Mg12AuIn3 in No. 123, neutral vacant In site (Va_In) (site 2 of 2), supercell of 32 atoms by DFT-PBEsol -> electronic density of states near the Fermi level (within about 0.4 eV) 0.421 states/eV per atom
ScGeTaO6 in No. 102, (100) surface, thickness t = 9.3 Å by hybrid DFT (HSE06) -> electron affinity χ 4.55 eV